crystal, symmetry, theory, avg. NN distance at the Pt site (12 neighbors) [Å]
MnCo4Pt, P2/m, DFT-r2SCAN, 2.627
RhCoNi2Pt2, #8, DFT-PBEsol, 2.660
MnPt2, C2/m, DFT-r2SCAN, 2.768
FePd4Pt4, C2/m, DFT-PBEsol, 2.746